DFT results

Ce2 Ga1 N5 Nb1 (space group Cmc2_1, #36) by HSE → calculated band gap 0.3 eV
FrAm2Ta3O10 (space group P4/mmm) by r²SCAN → largest spin moment within a sphere 6.22 μB
LaCuAl (space group C2/m) by r²SCAN → plasma frequency 3.59 eV, rms Fermi velocity 4.02 ×10⁵ m/s, resistivity times mean free path 16.5 ×10⁻¹⁶ Ω m², lowest plasma frequency 3.31 eV, highest plasma frequency 3.90 eV, resistivity times mean free path along best axis 14.2 ×10⁻¹⁶ Ω m²
Ge2 La1 O8 Pa1 (space group I-4m2, #119) by r²SCAN → nearest neighbours (Ge–O) 1.75 Å, nearest neighbours (Pa–O) 2.28 Å, nearest neighbours (La–O) 2.38 Å
Ac2 Ca1 Np1 O6 (space group P2_1/c, #14) by r2SCAN+U → electrons per atom (filled shells, Np 5f) 3.8, band centre from the valence band top (filled shells, Np 5f) -0.83 eV, electrons per atom (filled shells, O 2p) 4.8, band centre from the valence band top (filled shells, O 2p) -3.02 eV
Ag1 As1 F7 (space group Imma, #74) by HSE → calculated least direct gap 3.03 eV
V2CrAl (space group P4/mmm) by r²SCAN (remark: metallic, and in good metals electrons carry most of the heat) → bulk over shear modulus 1.33, longitudinal sound speed 6.65 km/s, transverse sound speed 4.07 km/s, mean sound speed 4.50 km/s, Debye temperature 558 K, minimum lattice thermal conductivity 1.4 W/(m K)
Ir1 Ni2 Sr1 (space group R-3m, #166) by r²SCAN → states at the Fermi level 1.25 per eV per atom
Ag4 Ba1 F12 (space group Im-3m, #229) by r²SCAN → mean Bader basin volume (Ag) 13.6 Å³, mean Bader basin volume (Ba) 22.0 Å³, mean Bader basin volume (F) 14.9 Å³
Ag1 F8 Na2 Pb1 (space group Cmmm, #65) by HSE → sizes of the largest moments within atomic spheres (Ag) 0.58 μB, sizes of the largest moments within atomic spheres (F) 0.12 μB
Al1 Hf2 Mo1 (space group P4/mmm, #123) by r²SCAN (remark: metallic, and in good metals electrons carry most of the heat) → bulk over shear modulus 2.07, longitudinal sound speed 4.58 km/s, transverse sound speed 2.48 km/s, mean sound speed 2.77 km/s, Debye temperature 311 K, minimum lattice thermal conductivity 0.76 W/(m K)
C15H10O2 (space group P-1, #2) by HSE → calculated band gap 3.4 eV
N6 Sc8 Zr1 (space group R-3, #148) by r²SCAN → electrons outside the atoms per formula unit 1.99
B6 Ca3 Co8 (space group Fmmm, #69) by r²SCAN → volume 11 Å³/atom
Al1 Sr1 Zn2 (space group Cmcm, #63) by r²SCAN → mean Bader basin volume (Sr) 20.7 Å³, mean Bader basin volume (Zn) 25.7 Å³, mean Bader basin volume (Al) 17.1 Å³
PbZrO3 (space group Amm2) by r²SCAN → mean Bader basin volume (Pb) 21.7 Å³, mean Bader basin volume (Zr) 10.1 Å³, mean Bader basin volume (O) 13.9 Å³